DFT results

Li₄H₃ (R3m, #160)
functional: r²SCAN, for the best-conducting or the mean polarisation
ħω at interband Im ε = 1 (best-conducting or mean polarization): 4.43 eV
energy of the lowest-lying plasmon mode for the most conducting or the mean polarization: 1.98 eV

Ta₄N₅ (I4/m, #87)
functional: r²SCAN, for the best-conducting or the mean polarisation
ħω at interband Im ε = 1 (best-conducting or mean polarization): 0.80 eV
energy of the lowest-lying plasmon mode for the most conducting or the mean polarization: 3.05 eV

Be₂LiO₂ (R3̄m, #166)
functional: r²SCAN+rVV10, for the best-conducting or the mean polarisation
ħω at interband Im ε = 1 (best-conducting or mean polarization): 6.30 eV
energy of the lowest-lying plasmon mode for the most conducting or the mean polarization: 2.54 eV

BiCdNa₂ (Fm3̄m, #225)
functional: r²SCAN, for the best-conducting or the mean polarisation
ħω at interband Im ε = 1 (best-conducting or mean polarization): 0.61 eV

Ti2O3 (P-4m2)
functional: r²SCAN+rVV10, for the best-conducting or the mean polarisation
ħω at interband Im ε = 1 (best-conducting or mean polarization): 0.35 eV

Au₃CaP₂ (P6₃/mmc, #194)
functional: r²SCAN+rVV10, for the best-conducting or the mean polarisation
ħω at interband Im ε = 1 (best-conducting or mean polarization): 0.39 eV
energy of the lowest-lying plasmon mode for the most conducting or the mean polarization: 1.84 eV

Cu₂CaSrO₄ (P4/mmm, #123)
functional: r²SCAN, for the best-conducting or the mean polarisation
ħω at interband Im ε = 1 (best-conducting or mean polarization): 1.84 eV
energy of the lowest-lying plasmon mode for the most conducting or the mean polarization: 2.22 eV

ScNa₂H₄ (R3̄m, #166)
functional: r²SCAN+rVV10, for the best-conducting or the mean polarisation
ħω at interband Im ε = 1 (best-conducting or mean polarization): 1.04 eV
energy of the lowest-lying plasmon mode for the most conducting or the mean polarization: 2.33 eV

Cu₃Sr₂O₅ (Immm, #71)
functional: r²SCAN, for the best-conducting or the mean polarisation
ħω at interband Im ε = 1 (best-conducting or mean polarization): 0.57 eV
energy of the lowest-lying plasmon mode for the most conducting or the mean polarization: 2.82 eV

VAg₄O₄ (I4̄, #82)
functional: r²SCAN+rVV10, for the best-conducting or the mean polarisation
ħω at interband Im ε = 1 (best-conducting or mean polarization): 0.47 eV

Ag₃K₂BH₄ (P3, #143)
functional: r²SCAN+rVV10, for the best-conducting or the mean polarisation
ħω at interband Im ε = 1 (best-conducting or mean polarization): 0.48 eV
energy of the lowest-lying plasmon mode for the most conducting or the mean polarization: 3.09 eV

Cs₂Cl₃ (P4₂/mnm, #136)
functional: r²SCAN+rVV10, for the best-conducting or the mean polarisation
ħω at interband Im ε = 1 (best-conducting or mean polarization): 6.28 eV

Ba₂TlTeO₆ (R3̄, #148)
functional: r²SCAN, for the best-conducting or the mean polarisation
ħω at interband Im ε = 1 (best-conducting or mean polarization): 1.99 eV
energy of the lowest-lying plasmon mode for the most conducting or the mean polarization: 1.23 eV

Au₂SbP₂ (C2/m, #12)
functional: r²SCAN, for the best-conducting or the mean polarisation
ħω at interband Im ε = 1 (best-conducting or mean polarization): 0.32 eV

Cu₂Ca₃O₄Br₂ (I4/mmm, #139)
functional: r²SCAN, for the best-conducting or the mean polarisation
ħω at interband Im ε = 1 (best-conducting or mean polarization): 1.49 eV
energy of the lowest-lying plasmon mode for the most conducting or the mean polarization: 1.58 eV

InSrN (P4/nmm, #129)
functional: r²SCAN+rVV10, for the best-conducting or the mean polarisation
ħω at interband Im ε = 1 (best-conducting or mean polarization): 0.42 eV